Calculated properties

Q: What does r2SCAN meta-GGA give for O trapped at a vacancy of N in NbN (P-6m2) (remark: not checked against measurements)?
A: The log₁₀ cv for 50% O trapping at 100 °C (cv in vacancies per host atom) is -84.4, the log₁₀ cv for 50% O trapping at 400 °C (cv in vacancies per host atom) is -47.1 and the log₁₀ cv for 50% O trapping at 800 °C (cv in vacancies per host atom) is -29.8.